According to r2SCAN, Nb4Ga2BC (space group P312, no. 149) has a mass density of 7.511 g/cm^3, a ⟨dNN⟩ of 2.352 angstrom, an a-axis lattice constant of 5.482 angstrom and a c lattice constant of 13.61 angstrom.